Calculated properties

tetragonal CsLiSnN₂ [P4̄m2], (001)-plane biaxial strain: +1% by r²SCAN → electron effective mass 0.24 m0